Relaxed structures from a DFT study of these cases:
- a 2-atom Pd cluster on monolayer 1T-HfS2
- a single Pd adatom on monolayer 1T-HfS2
- a 3-atom Pd cluster on monolayer 1T-HfS2
- a 4-atom Pd cluster on monolayer 1T-HfS2
- a 5-atom Pd cluster on monolayer 1T-HfS2
- a 6-atom Pd cluster on monolayer 1T-HfS2

They can include metastable forms and reference structures, such as a clean host or a free molecule. Learned potentials proposed many of the starting structures, and made any amorphous part.

A slab (Hf16Pd4S32), relaxed in rev-vdW-DF2:
52
Lattice="14.5171 0 0 7.2586 12.5722 0 0 0 21.3752" pbc="T T F"
S 9.076 5.222 1.8
S 10.905 2.02 1.932
S 5.361 5.238 1.938
S 12.751 5.237 1.907
S 7.198 8.44 1.899
S 10.906 8.416 1.869
S 9.067 11.563 1.926
S 7.236 2.007 1.96
S 3.612 2.096 1.961
S 14.543 2.096 1.953
S 16.371 5.267 2.048
S 19.919 11.508 2.03
S 12.753 11.561 2.017
S 14.626 8.428 2.158
S 18.094 8.406 2.155
S 16.32 11.453 2.165
Hf 7.27 6.274 3.223
Hf 9.065 3.157 3.266
Hf 10.865 6.289 3.289
Hf 9.062 9.434 3.329
Hf 3.623 0.006 3.412
Hf 14.515 0.003 3.402
Hf 1.825 3.132 3.444
Hf 5.455 3.146 3.379
Hf 12.691 3.123 3.364
Hf 14.488 6.251 3.378
Hf 12.646 9.447 3.371
Hf 10.878 0.014 3.504
Hf 5.469 9.419 3.493
Hf 7.263 0.014 3.581
Hf 3.672 6.286 3.568
Hf 16.369 9.436 3.74
S 7.296 4.219 4.745
S 10.871 4.221 4.748
S 9.062 7.319 4.722
S 12.497 7.367 4.847
S 10.814 10.476 4.828
S 1.809 1.03 4.876
S 5.396 1.095 4.904
S 12.732 1.092 4.88
S 9.072 1.272 4.929
S 3.667 4.122 4.909
S 14.478 4.079 4.894
S 5.686 7.22 4.904
S 7.325 10.479 4.864
S 16.374 7.058 5.108
S 14.21 10.511 5.064
S 18.396 10.641 5.106
Pd 18.289 8.373 5.677
Pd 16.296 11.593 5.684
Pd 14.316 6.301 6.008
Pd 15.554 8.946 6.25

A slab (Hf16Pd4S32), relaxed in PBEsol:
52
Lattice="14.3895 0 0 7.1948 12.4617 0 0 0 21.1873" pbc="T T F"
S 10.792 8.341 1.845
S 3.597 2.101 1.942
S 7.17 8.29 1.898
S 14.415 8.291 1.899
S 17.987 8.284 1.932
S 8.987 11.442 1.873
S 12.598 11.442 1.873
S 7.254 2.128 2.022
S 14.33 2.128 2.022
S 8.972 5.089 2.028
S 12.613 5.09 2.028
S 5.399 5.177 1.969
S 16.185 5.177 1.969
S 16.237 11.442 1.953
S 19.736 11.442 1.953
S 10.792 2.098 2.126
Hf 3.597 0.005 3.349
Hf 10.792 6.29 3.253
Hf 8.985 9.357 3.319
Hf 12.599 9.357 3.32
Hf 7.206 12.443 3.318
Hf 14.378 12.444 3.319
Hf 1.802 3.097 3.412
Hf 5.392 3.097 3.412
Hf 3.597 6.224 3.416
Hf 7.191 6.257 3.378
Hf 14.393 6.257 3.378
Hf 16.191 9.346 3.361
Hf 19.783 9.346 3.36
Hf 17.987 12.446 3.511
Hf 9.005 3.068 3.619
Hf 12.579 3.068 3.619
S 1.821 1.002 4.816
S 5.373 1.002 4.816
S 5.396 7.291 4.837
S 8.998 7.321 4.771
S 12.586 7.321 4.771
S 16.188 7.291 4.837
S 7.215 10.362 4.784
S 10.792 10.374 4.763
S 14.369 10.362 4.785
S 3.597 4.154 4.857
S 10.792 4.473 4.937
S 17.987 10.327 4.864
S 8.839 0.875 4.958
S 12.745 0.875 4.958
S 7.061 4.223 4.955
S 14.524 4.222 4.955
Pd 10.792 1.83 5.728
Pd 9.02 3.866 6.211
Pd 12.565 3.868 6.211
Pd 10.792 3.228 7.993

A slab (Hf16Pd4S32), relaxed in rev-vdW-DF2:
52
Lattice="14.5171 0 0 7.2586 12.5722 0 0 0 21.3752" pbc="T T F"
S 7.236 8.37 1.927
S 10.888 8.418 1.877
S 14.54 8.37 1.928
S 9.072 11.538 1.898
S 12.704 11.538 1.899
S 3.63 2.112 1.957
S 7.325 2.148 2.046
S 14.451 2.148 2.045
S 5.447 5.227 1.99
S 16.329 5.227 1.989
S 18.146 8.363 1.961
S 16.385 11.543 1.981
S 19.907 11.543 1.98
S 9.053 5.132 2.06
S 12.722 5.132 2.059
S 10.888 2.12 2.167
Hf 10.888 6.345 3.283
Hf 7.272 12.553 3.338
Hf 14.504 12.553 3.338
Hf 3.629 0.003 3.383
Hf 1.819 3.123 3.427
Hf 5.438 3.122 3.428
Hf 3.629 6.279 3.442
Hf 7.255 6.312 3.405
Hf 14.52 6.312 3.404
Hf 9.064 9.439 3.357
Hf 12.712 9.44 3.359
Hf 16.335 9.43 3.395
Hf 19.958 9.431 3.395
Hf 18.146 12.56 3.55
Hf 9.084 3.096 3.668
Hf 12.691 3.095 3.668
S 1.834 1.014 4.845
S 5.424 1.014 4.845
S 9.078 7.383 4.81
S 12.697 7.383 4.81
S 7.278 10.461 4.821
S 10.888 10.468 4.804
S 14.498 10.461 4.822
S 3.629 4.186 4.88
S 5.444 7.353 4.869
S 16.331 7.353 4.869
S 18.147 10.421 4.904
S 8.911 0.879 4.991
S 12.865 0.879 4.991
S 7.115 4.26 4.977
S 14.661 4.259 4.976
S 10.888 4.508 4.971
Pd 10.888 1.838 5.793
Pd 9.099 3.907 6.274
Pd 12.678 3.91 6.274
Pd 10.889 3.265 8.08

A slab (Hf16Pd5S32), relaxed in r2SCAN+rVV10:
53
Lattice="14.534 0 0 7.267 12.5868 0 0 0 21.4" pbc="T T F"
S 12.676 5.218 1.814
S 7.258 2.092 1.943
S 9.043 5.242 1.911
S 16.426 5.252 1.892
S 10.826 8.433 1.924
S 14.588 8.439 1.857
S 10.889 2.019 1.97
S 3.656 2.053 1.979
S 5.428 5.27 1.991
S 16.405 11.533 2.021
S 12.696 11.595 1.952
S 14.54 1.959 2.053
S 18.241 8.428 2.108
S 7.209 8.479 2.167
S 20.038 11.51 2.25
S 9.041 11.567 2.16
Hf 14.496 6.262 3.187
Hf 12.698 3.168 3.296
Hf 16.36 3.172 3.305
Hf 10.882 6.308 3.318
Hf 12.729 9.424 3.253
Hf 9.079 3.143 3.374
Hf 5.458 3.152 3.399
Hf 7.279 6.274 3.373
Hf 16.321 9.419 3.437
Hf 14.542 12.58 3.385
Hf 3.663 0.003 3.518
Hf 10.894 0.008 3.529
Hf 18.147 6.292 3.495
Hf 9.128 9.463 3.537
Hf 0.015 0.011 3.725
Hf 19.938 9.426 3.704
S 14.506 4.244 4.707
S 12.727 7.317 4.684
S 3.623 4.18 4.841
S 7.287 4.167 4.827
S 10.895 4.232 4.756
S 16.132 7.211 4.815
S 9.137 7.277 4.847
S 14.492 10.461 4.804
S 5.513 1.066 4.875
S 9.024 1.095 4.866
S 11.134 10.408 4.901
S 2.019 1.32 4.994
S 12.582 1.317 5.004
S 5.517 7.061 5.015
S 7.406 10.356 5.149
S 17.905 10.589 5.065
Pd 18.01 8.296 5.618
Pd 9.286 11.61 5.687
Pd 19.884 11.613 5.773
Pd 14.58 0.904 6.212
Pd 5.989 8.978 6.311

A slab (Hf16Pd5S32), relaxed in r2SCAN+rVV10:
53
Lattice="14.534 0 0 7.267 12.5868 0 0 0 21.4" pbc="T T F"
S 7.292 8.382 1.837
S 18.148 8.38 1.842
S 19.985 11.554 1.83
S 12.719 5.25 1.945
S 10.858 2.152 1.958
S 14.588 2.154 1.965
S 5.449 5.122 1.982
S 9.109 5.191 1.958
S 16.329 5.182 1.97
S 10.971 8.424 1.993
S 14.462 8.42 1.995
S 9.201 11.595 2.044
S 16.237 11.595 2.036
S 3.677 2.063 2.204
S 7.226 2.068 2.197
S 12.716 11.588 2.241
Hf 10.928 0.009 3.275
Hf 14.5 0.008 3.275
Hf 7.261 6.303 3.276
Hf 18.17 6.304 3.282
Hf 5.449 9.44 3.287
Hf 9.062 9.404 3.304
Hf 16.368 9.405 3.307
Hf 12.716 3.153 3.382
Hf 10.896 6.296 3.386
Hf 14.535 6.294 3.392
Hf 9.081 3.166 3.516
Hf 16.351 3.162 3.53
Hf 12.715 9.432 3.573
Hf 5.45 3.163 3.672
Hf 10.874 12.581 3.687
Hf 14.559 12.583 3.681
S 5.45 7.381 4.714
S 7.217 10.469 4.72
S 18.211 10.47 4.721
S 12.716 1.028 4.756
S 9.042 7.333 4.768
S 16.386 7.334 4.768
S 10.946 4.232 4.867
S 14.486 4.23 4.874
S 7.316 4.425 4.95
S 12.714 7.259 4.882
S 1.472 1.071 4.978
S 9.428 1.088 4.977
S 3.61 4.424 4.955
S 10.743 10.204 5.013
S 14.685 10.217 5.01
S 5.45 1.093 5.205
Pd 3.462 2.213 5.713
Pd 7.425 2.216 5.708
Pd 12.713 11.379 5.763
Pd 10.074 12.143 6.182
Pd 15.37 12.149 6.171

A slab (Hf16Pd5S32), relaxed in r2SCAN+rVV10:
53
Lattice="14.534 0 0 7.267 12.5868 0 0 0 21.4" pbc="T T F"
S 3.633 2.09 1.833
S 7.299 2.071 1.894
S 10.9 2.071 1.935
S 14.501 2.071 1.894
S 5.511 5.272 1.859
S 16.29 5.272 1.859
S 9.098 5.291 1.99
S 12.702 5.291 1.99
S 18.168 8.491 2.003
S 16.359 11.489 2.024
S 19.976 11.489 2.025
S 7.322 8.452 2.136
S 14.479 8.452 2.136
S 9.061 11.408 2.093
S 12.74 11.408 2.093
S 10.901 8.452 2.244
Hf 3.634 6.272 3.18
Hf 3.634 0.043 3.296
Hf 1.818 3.137 3.289
Hf 5.449 3.137 3.289
Hf 7.286 0.028 3.377
Hf 10.901 0.006 3.428
Hf 14.515 0.027 3.377
Hf 9.085 3.147 3.356
Hf 12.715 3.147 3.356
Hf 7.239 6.288 3.429
Hf 14.563 6.289 3.43
Hf 10.901 6.265 3.474
Hf 5.447 9.43 3.547
Hf 16.355 9.43 3.546
Hf 9.084 9.418 3.736
Hf 12.718 9.419 3.736
S 3.633 4.185 4.683
S 1.819 1.123 4.763
S 5.448 1.123 4.763
S 9.092 1.097 4.832
S 12.708 1.097 4.833
S 7.229 4.145 4.787
S 10.9 4.119 4.838
S 14.572 4.146 4.787
S 5.284 7.206 4.847
S 16.516 7.207 4.846
S 18.167 10.518 4.946
S 9.024 7.054 5.039
S 12.776 7.054 5.039
S 7.109 10.714 5.046
S 14.691 10.713 5.044
S 10.901 10.854 5.03
Pd 7.158 8.373 5.65
Pd 14.642 8.372 5.652
Pd 10.9 8.199 5.806
Pd 9.104 10.142 6.303
Pd 12.697 10.142 6.303

A slab (Hf16Pd5S32), relaxed in r2SCAN+rVV10:
53
Lattice="14.534 0 0 7.267 12.5868 0 0 0 21.4" pbc="T T F"
S 7.258 2.107 1.85
S 10.956 2.127 1.932
S 12.692 11.507 1.896
S 20.012 11.531 1.941
S 16.368 11.551 1.865
S 3.575 2.12 1.951
S 14.541 2.141 2.035
S 5.387 5.312 2.034
S 9.129 5.305 1.991
S 10.897 8.336 2.035
S 7.268 8.385 1.997
S 9.065 11.516 1.956
S 14.518 8.255 2.105
S 18.19 8.296 2.063
S 12.766 5.285 2.161
S 16.329 5.282 2.205
Hf 7.259 -0.001 3.309
Hf 10.9 0.009 3.346
Hf 5.458 3.138 3.301
Hf 9.059 3.141 3.282
Hf 16.355 9.495 3.294
Hf 0.003 0.001 3.4
Hf 7.273 6.273 3.417
Hf 9.084 9.439 3.436
Hf 12.704 9.47 3.376
Hf 19.991 9.466 3.404
Hf 10.899 12.585 3.354
Hf 1.835 3.123 3.513
Hf 12.694 3.135 3.477
Hf 10.903 6.285 3.568
Hf 14.55 6.244 3.735
Hf 3.629 6.259 3.661
S 9.06 1.041 4.74
S 5.475 1.03 4.753
S 12.685 0.997 4.848
S 7.279 4.147 4.784
S 10.896 10.534 4.831
S 18.165 10.541 4.795
S 14.539 10.554 4.769
S 1.844 0.983 4.866
S 10.722 4.084 4.907
S 9.053 7.356 4.909
S 7.268 10.511 4.858
S 3.827 4.035 4.95
S 5.597 7.411 4.956
S 16.38 7.672 4.99
S 14.498 3.915 5.074
S 12.582 7.565 5.062
Pd 12.626 5.231 5.677
Pd 16.406 4.979 5.794
Pd 18.165 7.029 6.266
Pd 14.59 7.055 6.297
Pd 16.38 6.373 8.067

A slab (Hf16Pd5S32), relaxed in PBEsol:
53
Lattice="14.3895 0 0 7.1948 12.4617 0 0 0 21.1873" pbc="T T F"
S 7.234 2.045 1.849
S 14.35 2.045 1.849
S 3.597 2.065 1.779
S 5.466 5.224 1.807
S 16.118 5.224 1.808
S 10.792 2.047 1.895
S 9.01 5.244 1.954
S 12.574 5.245 1.954
S 17.987 8.421 1.959
S 16.198 11.372 1.985
S 19.776 11.372 1.985
S 7.25 8.373 2.092
S 14.334 8.373 2.092
S 8.968 11.285 2.053
S 12.616 11.285 2.053
S 10.792 8.37 2.194
Hf 3.598 6.209 3.128
Hf 1.8 3.103 3.241
Hf 5.394 3.103 3.241
Hf 3.597 0.042 3.258
Hf 7.217 0.026 3.347
Hf 14.368 0.025 3.347
Hf 8.994 3.117 3.323
Hf 12.59 3.116 3.323
Hf 10.792 0.009 3.399
Hf 7.163 6.225 3.395
Hf 10.792 6.204 3.445
Hf 14.422 6.225 3.396
Hf 16.196 9.338 3.513
Hf 19.778 9.339 3.513
Hf 8.993 9.321 3.691
Hf 12.591 9.321 3.692
S 3.597 4.145 4.642
S 1.802 1.116 4.728
S 5.393 1.116 4.728
S 9.002 1.088 4.812
S 12.582 1.088 4.812
S 7.153 4.102 4.757
S 10.792 4.074 4.814
S 14.432 4.101 4.757
S 5.212 7.127 4.821
S 16.372 7.127 4.821
S 17.987 10.419 4.923
S 8.931 6.967 5.032
S 12.653 6.966 5.033
S 7.034 10.617 5.038
S 14.551 10.618 5.039
S 10.792 10.773 5.026
Pd 7.078 8.277 5.58
Pd 14.506 8.277 5.578
Pd 10.792 8.121 5.738
Pd 8.998 10.049 6.251
Pd 12.586 10.048 6.251

A slab (Hf16Pd5S32), relaxed in rev-vdW-DF2:
53
Lattice="14.5171 0 0 7.2586 12.5722 0 0 0 21.3752" pbc="T T F"
S 3.629 2.087 1.806
S 5.514 5.268 1.829
S 16.262 5.268 1.83
S 7.295 2.068 1.87
S 10.888 2.066 1.919
S 14.481 2.068 1.87
S 9.088 5.289 1.974
S 12.688 5.289 1.974
S 18.146 8.493 1.987
S 16.342 11.472 2.011
S 19.951 11.472 2.011
S 7.319 8.449 2.131
S 14.457 8.449 2.131
S 9.05 11.381 2.085
S 12.726 11.381 2.085
S 10.888 8.45 2.243
Hf 3.629 6.262 3.144
Hf 3.629 0.046 3.28
Hf 1.816 3.132 3.277
Hf 5.443 3.132 3.277
Hf 7.279 0.03 3.365
Hf 10.888 0.009 3.429
Hf 14.497 0.03 3.364
Hf 9.075 3.145 3.351
Hf 12.7 3.145 3.352
Hf 7.225 6.284 3.426
Hf 14.55 6.284 3.426
Hf 10.888 6.259 3.466
Hf 5.439 9.417 3.552
Hf 16.336 9.418 3.552
Hf 9.071 9.403 3.758
Hf 12.704 9.403 3.757
S 3.629 4.184 4.676
S 1.818 1.126 4.763
S 5.44 1.126 4.763
S 9.081 1.098 4.841
S 12.695 1.098 4.841
S 7.217 4.138 4.791
S 10.888 4.111 4.846
S 14.558 4.138 4.792
S 5.262 7.188 4.848
S 16.513 7.188 4.848
S 18.146 10.508 4.961
S 10.888 10.861 5.049
S 9.013 7.026 5.056
S 12.763 7.025 5.056
S 7.096 10.715 5.061
S 14.681 10.715 5.061
Pd 7.14 8.354 5.666
Pd 14.635 8.355 5.664
Pd 10.888 8.197 5.821
Pd 9.082 10.144 6.339
Pd 12.694 10.144 6.338

A slab (Hf16Pd5S32), relaxed in PBEsol:
53
Lattice="14.3895 0 0 7.1948 12.4617 0 0 0 21.1873" pbc="T T F"
S 7.183 2.09 1.797
S 16.207 11.442 1.811
S 3.534 2.098 1.909
S 10.854 2.114 1.885
S 8.972 11.397 1.917
S 12.557 11.386 1.851
S 19.819 11.417 1.895
S 14.395 2.124 1.999
S 5.333 5.264 1.992
S 9.039 5.262 1.952
S 10.786 8.249 2
S 18.015 8.205 2.018
S 7.197 8.301 1.96
S 12.639 5.235 2.119
S 14.37 8.162 2.062
S 16.17 5.226 2.154
Hf 8.965 3.11 3.238
Hf 16.194 9.404 3.244
Hf 7.186 0 3.262
Hf 10.791 0.013 3.302
Hf 5.403 3.106 3.264
Hf 12.577 9.376 3.345
Hf 10.791 12.459 3.322
Hf 0.002 0.002 3.368
Hf 12.565 3.104 3.448
Hf 7.198 6.21 3.391
Hf 8.993 9.346 3.412
Hf 19.791 9.376 3.368
Hf 1.818 3.09 3.481
Hf 10.792 6.223 3.538
Hf 3.593 6.191 3.621
Hf 14.41 6.174 3.692
S 5.425 1.017 4.724
S 8.966 1.029 4.706
S 14.399 10.451 4.731
S 1.826 0.969 4.844
S 12.555 0.985 4.823
S 7.209 4.1 4.758
S 7.193 10.408 4.838
S 10.789 10.43 4.813
S 17.983 10.443 4.759
S 3.802 3.989 4.932
S 10.597 4.039 4.887
S 5.542 7.344 4.94
S 8.962 7.285 4.891
S 16.223 7.617 4.964
S 14.357 3.868 5.063
S 12.467 7.493 5.053
Pd 12.493 5.167 5.622
Pd 16.251 4.935 5.748
Pd 18.001 6.955 6.225
Pd 14.448 6.981 6.254
Pd 16.231 6.298 8.012

A slab (Hf16Pd5S32), relaxed in rev-vdW-DF2:
53
Lattice="14.5171 0 0 7.2586 12.5722 0 0 0 21.3752" pbc="T T F"
S 7.249 2.105 1.819
S 16.35 11.543 1.84
S 3.565 2.117 1.932
S 10.949 2.128 1.91
S 9.053 11.502 1.942
S 12.673 11.492 1.874
S 19.992 11.518 1.924
S 14.524 2.143 2.027
S 5.374 5.313 2.017
S 9.122 5.306 1.972
S 10.883 8.32 2.022
S 7.261 8.377 1.981
S 14.501 8.232 2.095
S 18.171 8.277 2.05
S 12.757 5.282 2.155
S 16.31 5.278 2.199
Hf 7.25 0 3.298
Hf 10.887 0.011 3.339
Hf 5.453 3.135 3.283
Hf 9.044 3.136 3.262
Hf 16.337 9.488 3.275
Hf 0.003 0.002 3.399
Hf 7.264 6.263 3.41
Hf 9.074 9.428 3.437
Hf 12.69 9.461 3.364
Hf 19.967 9.458 3.397
Hf 10.886 12.571 3.351
Hf 1.835 3.119 3.514
Hf 12.674 3.132 3.478
Hf 10.89 6.275 3.572
Hf 3.625 6.247 3.671
Hf 14.533 6.23 3.748
S 9.046 1.041 4.741
S 5.471 1.031 4.755
S 7.272 4.137 4.785
S 10.886 10.522 4.84
S 14.523 10.544 4.768
S 18.143 10.533 4.797
S 1.844 0.979 4.879
S 12.668 0.995 4.859
S 10.692 4.071 4.917
S 9.04 7.348 4.92
S 7.26 10.499 4.869
S 3.838 4.02 4.962
S 5.599 7.406 4.966
S 16.364 7.681 5.002
S 14.482 3.895 5.095
S 12.568 7.567 5.077
Pd 12.6 5.217 5.694
Pd 16.394 4.974 5.815
Pd 18.159 7.028 6.292
Pd 14.572 7.053 6.327
Pd 16.372 6.361 8.107

A slab (Hf16Pd6S32), relaxed in r2SCAN+rVV10:
54
Lattice="14.534 0 0 7.267 12.5868 0 0 0 21.4" pbc="T T F"
S 9.124 11.575 1.726
S 7.234 8.317 1.795
S 3.688 2.157 1.915
S 14.493 2.16 1.904
S 10.974 8.31 1.865
S 18.087 8.387 1.938
S 19.85 11.597 1.929
S 5.46 5.2 1.981
S 16.329 5.263 1.954
S 14.59 8.388 1.991
S 12.873 11.594 2.003
S 9.111 5.143 2.129
S 12.691 5.233 2.051
S 16.325 11.601 2.219
S 7.351 2.072 2.262
S 10.798 2.099 2.351
Hf 9.088 9.468 3.106
Hf 5.466 9.427 3.231
Hf 7.288 12.556 3.204
Hf 10.906 12.576 3.23
Hf 12.697 9.438 3.303
Hf 1.838 3.138 3.352
Hf 12.769 3.144 3.421
Hf 3.635 6.29 3.369
Hf 7.257 6.323 3.39
Hf 14.531 6.302 3.435
Hf 5.426 3.138 3.479
Hf 10.878 6.33 3.518
Hf 16.352 9.416 3.509
Hf 18.195 12.516 3.65
Hf 9.02 3.216 3.806
Hf 14.509 12.569 3.751
S 7.326 10.462 4.612
S 1.819 1.006 4.685
S 10.826 10.488 4.651
S 3.57 4.205 4.848
S 5.452 7.386 4.771
S 9.067 7.62 4.771
S 13.036 0.861 4.905
S 5.19 0.952 4.946
S 14.639 4.21 4.895
S 16.373 7.3 4.889
S 12.736 7.401 4.855
S 18.373 10.27 4.919
S 14.365 10.329 4.985
S 6.969 4.409 5.052
S 11.094 4.428 5.127
S 9.02 0.99 5.299
Pd 8.967 5.461 5.632
Pd 7.043 2.188 5.744
Pd 16.417 11.252 5.697
Pd 12.747 2.964 6.037
Pd 11.15 0.584 6.262
Pd 9.736 2.97 6.404

A slab (Hf16Pd6S32), relaxed in r2SCAN+rVV10:
54
Lattice="14.534 0 0 7.267 12.5868 0 0 0 21.4" pbc="T T F"
S 9.072 11.538 1.835
S 12.732 11.54 1.826
S 3.636 2.134 1.857
S 10.897 8.294 1.938
S 7.365 2.16 2.039
S 14.437 2.161 2.026
S 5.5 5.302 1.996
S 16.311 5.298 1.988
S 7.242 8.319 1.969
S 14.562 8.327 1.962
S 18.171 8.383 1.961
S 16.419 11.553 1.98
S 19.919 11.553 1.978
S 9.11 5.204 2.217
S 12.691 5.202 2.21
S 10.902 2.141 2.258
Hf 3.632 0.015 3.3
Hf 1.84 3.156 3.31
Hf 5.419 3.158 3.313
Hf 9.08 9.465 3.265
Hf 12.714 9.466 3.257
Hf 7.286 12.556 3.293
Hf 14.513 12.552 3.292
Hf 18.165 6.296 3.413
Hf 5.458 9.432 3.393
Hf 16.341 9.429 3.389
Hf 14.524 6.301 3.539
Hf 18.168 12.549 3.541
Hf 7.271 6.304 3.553
Hf 10.9 6.368 3.619
Hf 9.045 3.113 3.706
Hf 12.758 3.108 3.703
S 1.85 1.025 4.734
S 5.414 1.026 4.732
S 10.9 10.532 4.705
S 3.629 4.176 4.793
S 7.309 10.482 4.763
S 14.484 10.477 4.758
S 5.411 7.38 4.894
S 16.384 7.379 4.89
S 9.075 7.587 4.944
S 12.746 7.588 4.932
S 18.165 10.409 4.881
S 8.892 0.783 4.989
S 12.908 0.791 4.994
S 6.966 4.192 5.008
S 14.838 4.202 5.006
S 10.903 4.269 5.033
Pd 8.908 5.43 5.781
Pd 12.879 5.436 5.779
Pd 10.897 1.617 5.862
Pd 8.476 2.795 6.279
Pd 13.328 2.805 6.275
Pd 10.9 4.005 7.219

A slab (Hf16Pd6S32), relaxed in r2SCAN+rVV10:
54
Lattice="14.534 0 0 7.267 12.5868 0 0 0 21.4" pbc="T T F"
S 3.622 2.023 1.832
S 5.522 5.288 1.842
S 16.336 5.252 1.822
S 14.488 2.076 1.878
S 18.158 8.436 1.905
S 19.945 11.544 1.943
S 7.363 2.052 1.987
S 10.854 2.104 2.022
S 7.315 8.383 1.99
S 9.11 11.499 1.977
S 9.172 5.271 2.132
S 12.595 5.29 2.093
S 14.435 8.481 2.141
S 12.739 11.462 2.141
S 16.311 11.564 2.053
S 10.97 8.366 2.249
Hf 5.434 3.152 3.147
Hf 16.342 3.141 3.267
Hf 14.57 6.247 3.308
Hf 3.643 6.267 3.266
Hf 21.796 12.583 3.344
Hf 3.632 0.029 3.418
Hf 10.906 0.003 3.45
Hf 12.726 3.113 3.368
Hf 7.26 6.272 3.433
Hf 5.469 9.443 3.369
Hf 16.394 9.429 3.352
Hf 9.074 3.151 3.535
Hf 9.069 9.454 3.464
Hf 7.24 0.029 3.556
Hf 10.889 6.306 3.738
Hf 12.686 9.477 3.77
S 3.631 4.177 4.656
S 12.765 1.023 4.833
S 1.786 1.107 4.776
S 5.387 1.292 4.832
S 7.068 4.121 4.83
S 14.599 4.135 4.755
S 16.434 7.157 4.796
S 5.387 7.326 4.783
S 7.213 10.53 4.837
S 9.108 1.054 4.949
S 18.271 10.501 4.879
S 11.018 3.942 5.041
S 13.035 7.171 5.04
S 8.819 7.442 5.042
S 10.644 10.68 5.044
S 14.726 10.651 5.093
Pd 9.018 5.158 5.647
Pd 12.665 11.676 5.664
Pd 10.79 8.48 5.807
Pd 16.393 9.251 5.959
Pd 11.536 5.94 6.3
Pd 13.412 9.078 6.324

A slab (Hf16Pd6S32), relaxed in r2SCAN+rVV10:
54
Lattice="14.534 0 0 7.267 12.5868 0 0 0 21.4" pbc="T T F"
S 5.438 5.263 1.827
S 7.285 2.042 1.86
S 3.614 2.08 1.857
S 9.142 5.276 1.873
S 7.25 8.426 1.883
S 9.064 11.545 1.904
S 10.946 8.371 1.971
S 12.761 11.514 1.96
S 19.935 11.566 2.021
S 11.007 2.066 2.061
S 14.449 2.123 2.056
S 16.214 5.315 2.096
S 18.06 8.468 2.092
S 16.375 11.452 2.137
S 12.793 5.238 2.199
S 14.591 8.347 2.244
Hf 9.068 3.166 3.218
Hf 3.631 0.008 3.332
Hf 1.845 3.128 3.324
Hf 5.446 3.157 3.265
Hf 3.664 6.269 3.307
Hf 7.253 6.299 3.287
Hf 9.082 9.442 3.333
Hf 7.281 0.036 3.421
Hf 10.87 6.288 3.44
Hf 5.475 9.435 3.377
Hf 12.694 9.476 3.431
Hf 7.288 12.567 3.395
Hf 10.885 0.001 3.541
Hf 12.707 3.159 3.643
Hf 16.33 9.437 3.736
Hf 14.487 6.311 3.787
S 3.708 4.153 4.744
S 7.242 4.205 4.687
S 1.859 1.015 4.799
S 5.42 1.111 4.766
S 5.508 7.301 4.767
S 9.009 7.35 4.785
S 7.321 10.459 4.816
S 10.835 10.535 4.806
S 9.043 1.245 4.865
S 10.669 4.141 4.899
S 12.747 0.883 4.988
S 14.8 4.011 5.035
S 12.421 7.502 5.028
S 18.427 10.477 5.043
S 14.303 10.696 5.023
S 16.643 7.141 5.053
Pd 16.394 11.617 5.65
Pd 12.471 5.343 5.786
Pd 14.356 8.504 5.818
Pd 13.206 2.843 6.244
Pd 16.925 9.051 6.316
Pd 15.022 5.964 6.368

A slab (Hf16Pd6S32), relaxed in r2SCAN+rVV10:
54
Lattice="14.534 0 0 7.267 12.5868 0 0 0 21.4" pbc="T T F"
S 5.437 5.245 1.831
S 9.096 5.246 1.828
S 7.266 2.002 1.943
S 7.267 8.424 1.858
S 3.609 2.029 1.968
S 10.927 2.028 1.964
S 14.536 2.087 1.96
S 12.782 5.259 1.977
S 16.288 5.26 1.98
S 10.997 8.454 2.03
S 18.071 8.453 2.031
S 9.131 11.59 1.993
S 19.939 11.59 1.992
S 12.748 11.497 2.214
S 16.323 11.498 2.212
S 14.534 8.437 2.259
Hf 5.449 3.174 3.264
Hf 9.085 3.173 3.26
Hf 3.655 6.261 3.297
Hf 7.267 6.306 3.299
Hf 10.88 6.261 3.292
Hf 5.477 9.449 3.314
Hf 9.055 9.447 3.313
Hf 14.532 0.002 3.412
Hf 1.824 3.14 3.39
Hf 12.709 3.138 3.386
Hf 3.636 0.008 3.545
Hf 10.891 0.009 3.545
Hf 14.533 6.26 3.544
Hf 7.264 0.076 3.625
Hf 12.675 9.408 3.703
Hf 16.391 9.407 3.698
S 7.268 4.236 4.706
S 5.486 7.319 4.735
S 9.048 7.318 4.734
S 3.679 4.187 4.763
S 10.857 4.187 4.758
S 7.267 10.471 4.793
S 1.782 1.086 4.89
S 12.754 1.087 4.889
S 5.435 1.295 4.941
S 9.105 1.298 4.937
S 14.534 4.117 4.879
S 12.529 7.078 4.988
S 16.538 7.081 4.989
S 10.6 10.487 5.009
S 18.465 10.488 5.007
S 14.534 10.559 5.037
Pd 12.537 11.728 5.779
Pd 16.516 11.735 5.781
Pd 14.531 7.858 5.904
Pd 12.122 9.087 6.271
Pd 16.935 9.095 6.268
Pd 14.528 10.286 7.218

A slab (Hf16Pd6S32), relaxed in r2SCAN+rVV10:
54
Lattice="14.534 0 0 7.267 12.5868 0 0 0 21.4" pbc="T T F"
S 9.143 5.262 1.842
S 10.878 8.302 1.838
S 7.196 8.375 1.793
S 9.099 11.57 1.817
S 10.932 2.031 1.856
S 3.582 2.061 1.888
S 14.53 2.132 1.901
S 5.33 5.294 1.931
S 19.919 11.51 1.866
S 7.249 1.886 1.988
S 12.709 5.231 1.983
S 16.347 5.302 2.122
S 18.051 8.314 2.14
S 12.825 11.578 2.087
S 14.597 8.321 2.226
S 16.176 11.41 2.33
Hf 5.469 3.134 3.191
Hf 9.043 3.099 3.176
Hf 7.252 6.257 3.239
Hf 9.016 9.432 3.164
Hf 12.549 9.436 3.233
Hf 21.786 12.566 3.231
Hf 5.468 9.43 3.335
Hf 1.836 3.108 3.395
Hf 12.676 3.084 3.373
Hf 10.836 6.253 3.446
Hf 10.879 12.582 3.399
Hf 18.159 12.576 3.385
Hf 14.432 6.147 3.481
Hf 3.665 6.279 3.674
Hf 16.425 9.356 3.693
Hf 14.51 12.56 3.901
S 7.276 4.187 4.651
S 9.014 7.355 4.714
S 10.659 10.393 4.742
S 7.295 10.488 4.694
S 1.763 0.974 4.786
S 12.744 0.998 4.777
S 9.235 1.219 4.833
S 10.72 4.106 4.783
S 5.631 7.357 4.824
S 5.311 1.283 4.892
S 14.499 3.842 4.944
S 3.789 4.04 4.853
S 18.414 10.569 4.896
S 12.518 7.538 4.985
Pd 14.043 9.559 5.353
Pd 16.349 5.133 5.527
Pd 12.661 5.194 5.513
S 16.943 7.5 5.529
Pd 12.416 11.623 5.572
Pd 14.658 7.103 5.896
S 14.841 11.531 6.157
Pd 16.528 9.81 6.255
